r2SCAN+rVV10 run on amorphous HfO₂ surface with an OH density of 6.7 nm⁻², Hf(NO3)4 adsorbed on a full inhibitor layer of acetylacetone (enol) (bound by Hacac + OH* → C5H7O2* + H2O; 3.3 per nm²), 1.19 nm² cell (remark: one patch of a glass that a learned potential made) finished: nearest-neighbor distance from the molecule's O to surface H = 2.16 Å, z(Hf, precursor) − z(top heavy atom, undisturbed layer) = 2.0 Å, total Bader charge of the adsorbed molecule = -0.07 e
transition-state theory on r2SCAN+rVV10 run on amorphous SiO₂ surface with an OH density of 4.1 nm⁻², reaction Ru(PhEt)(Et-chd) → Ru(PhEt)* + Et-chd (Ru(PhEt)(Et-chd) = (1-ethyl-1,4-cyclohexadiene)(ethylbenzene)ruthenium) at a full inhibitor layer of trimethoxy(propyl)silane (bound by Si(nPr)(OMe)3 + H* → SiC5H13O2* + CH4O; 2.8 per nm²), 1.45 nm² cell, gas at 10 Pa (remark: not checked against measurements; from a constrained structure, not a true saddle; one patch of a glass that a learned potential made; the slab has a lower form; with estimated vibrations) finished: log10 k_fwd (k_fwd in s⁻¹, adsorbed reactant) at 250 °C = -44.8
rev-vdW-DF2//r2SCAN+rVV10 run on bare RuO2(110), reaction HfCl4 → HfCl3* + Cl*, 1.18 nm² cell (remark: not checked against measurements; its electronic state is in doubt; r2SCAN+rVV10's magnetism here may be an artefact) finished: reaction energy with the products still adsorbed, referenced to the separated reactants = -4.00 eV
rev-vdW-DF2//r2SCAN+rVV10 run on clean (110) surface of tungsten, reaction SiH3(NiPr2) → SiH2(NiPr2)* + H* (SiH3(NiPr2) = (diisopropylamino)silane) at a full inhibitor layer of aniline (bound by aniline → C6H6N* + ½ H2; 2.7 per nm²), 1.48 nm² cell (remark: not checked against measurements; a higher saddle may lie on the way; an unconfirmed saddle) finished: saddle-point energy relative to the isolated reactants = -1.21 eV, Ea from the adsorbed state = 0.29 eV
optB88-vdW//r2SCAN+rVV10 run on clean TiN(100) surface, reaction [C6H6N]* + AlHMe2 → Me* + [C6H6N]AlHMe* (AlHMe2 = hydridodimethylaluminium) at a full inhibitor layer of aniline (bound by aniline → C6H6N* + ½ H2; 4.5 per nm²), less one molecule per cell,, 1.78 nm² cell (remark: not checked against measurements) finished: reaction energy from the separated reactants to the separated products = 1.37 eV
transition-state theory on rev-vdW-DF2//r2SCAN+rVV10 run on clean (0001) surface of ruthenium, reaction C8H10N* + H2O → PhNMe2 + OH* at a full inhibitor layer of N,N-dimethylaniline (bound by PhNMe2 → C8H10N* + ½ H2; 1.9 per nm²), 1.57 nm² cell, gas at 10 Pa (remark: r2SCAN+rVV10 missed its lab check on layers' densities and losses) finished: Arrhenius activation energy for product desorption into the gas phase at 250 °C = 1.69 eV, lg(k_des/s⁻¹) for gaseous product desorption, T = 250 °C = 4.5
transition-state theory on r2SCAN+rVV10 run on clean (110) surface of molybdenum, reaction MoO2Br2 → MoO2Br* + Br* at a full inhibitor layer of butanethiol (bound by BuSH → C4H9S* + ½ H2; 5.9 per nm²), 1.54 nm² cell, gas at 10 Pa (remark: not checked against measurements; from a constrained structure, not a true saddle; the inhibitors move aside, over an unknown barrier; the top may be a constrained point on the way into the layer; with estimated vibrations) finished: log10 γ (γ = reaction probability per collision) at 400 °C = -13.6
HSE06-D3(BJ)//r2SCAN+rVV10 run on β-Si3N4(0001) with 6.0 OH and 6.0 NH per nm², carrying the product of O-H* + Mo(NtBu)2(NMe2)2 → O-Mo(NtBu)2(NMe2)* + HNMe2, H2 adsorbed, 1.50 nm² cell (remark: not checked against measurements; the precursor's own reaction is doubtful; the slab has a lower form) finished: molecular ΔE_ads (negative for binding) = -0.15 eV
r2SCAN+rVV10 run on amorphous Al₂O₃ surface with an OH density of 7.2 nm⁻², reaction O-H* + MoO2Cl2 → O-MoO2Cl* + HCl at a full inhibitor layer of butylsilane (bound by SiH3(nBu) + H* → SiC4H11* + H2; 2.7 per nm²), less one molecule per cell,, 1.11 nm² cell (remark: an unconfirmed saddle; one patch of a glass that a learned potential made; the slab has a lower form) finished: transition-state H–Cl distance (reacting atoms) = 1.51 Å, transition-state Mo–O distance (reacting atoms) = 2.19 Å, transition-state O–H distance (reacting atoms) = 1.27 Å, transition-state Mo–Cl distance (reacting atoms) = 3.00 Å
r2SCAN+rVV10 run on clean (111) surface of copper, reaction Mn(EtCp)2 → C14H17Mn* + H* (by C-H scission; Mn(EtCp)2 = bis(ethylcyclopentadienyl)manganese), 0.88 nm² cell (remark: not checked against measurements; the gas's spin state is unsure) finished: reaction energy with the products still adsorbed, referenced to the separated reactants = -1.17 eV
transition-state theory on rev-vdW-DF2//r2SCAN+rVV10 run on Si(100)-(2×1), with one NH2 and one H on each dimer, and every NH2 on the same side of the row, reaction Ru(tmm)(CO)3 → Ru(tmm)(CO)2* + CO (Ru(tmm)(CO)3 = tricarbonyl(trimethylenemethane)ruthenium) at a full inhibitor layer of butanethiol (bound by BuSH + NH2* → C4H9S* + NH3; 3.4 per nm²), less one molecule per cell,, 1.18 nm² cell, gas at 10 Pa (remark: not checked against measurements; an unconfirmed saddle; the separated products may be too high; with estimated vibrations) finished: log10 of the net rate per site in s⁻¹ at 150 °C, for this reaction in the absence of competing ones = -16.5, log10 of the net rate per site in s⁻¹ at 250 °C, for this reaction in the absence of competing ones = -13.3, log10 of the net rate per site in s⁻¹ at 350 °C, for this reaction in the absence of competing ones = -11.2
r2SCAN+rVV10 run on a-Ta₂O₅ (4.7 OH nm⁻²) bearing O-Ru(cymene)(chd·H)* from O-H* + Ru(cymene)(chd) → O-Ru(cymene)(chd·H)*, reaction Ru(cymene)(chd·H)* + H2 → RuH(cymene)(chd·H)* + H* (with that H on an atom that held the fragment), 1.27 nm² cell (remark: not checked against measurements; a lower path may exist; one patch of a glass that a learned potential made; the slab has a lower form) finished: Ea from the adsorbed state = 1.07 eV, saddle-point energy relative to the isolated reactants = 0.93 eV
transition-state theory on r2SCAN+rVV10 run on a-Si₂N₂O (NH₂: 1.7 nm⁻², OH: 3.4 nm⁻², NH: 3.4 nm⁻²), reaction O-H* + Ru(EtCp)2 → O-Ru(EtCp)* + EtCpH (Ru(EtCp)2 = bis(ethylcyclopentadienyl)ruthenium) at a full inhibitor layer of (dimethylamino)trimethylsilane (bound by SiMe3(NMe2) + H* → SiC3H9* + C2H7N; 2.5 per nm²), 1.18 nm² cell, gas at 10 Pa (remark: not checked against measurements; from a constrained structure, not a true saddle; its edge-sharing tetrahedra may be unusually reactive; one patch of a glass that a learned potential made; the final products' energy is unknown; the slab has a lower form; with estimated vibrations) finished: log10 of the net rate per site in s⁻¹ at 150 °C, for this reaction in the absence of competing ones = -51.4, log10 of the net rate per site in s⁻¹ at 250 °C, for this reaction in the absence of competing ones = -41.9, log10 of the net rate per site in s⁻¹ at 350 °C, for this reaction in the absence of competing ones = -35.4
optB88-vdW//r2SCAN+rVV10 run on clean (111) surface of iridium, reaction [C4H9S]* + MoO2Cl2 → Cl* + [C4H9S]MoO2Cl at a full inhibitor layer of butanethiol (bound by BuSH → C4H9S* + ½ H2; 5.7 per nm²), 1.59 nm² cell (remark: not checked against measurements; from a constrained structure, not a true saddle; the top may be a constrained point on the way into the layer) finished: saddle-point energy relative to the isolated reactants = 1.84 eV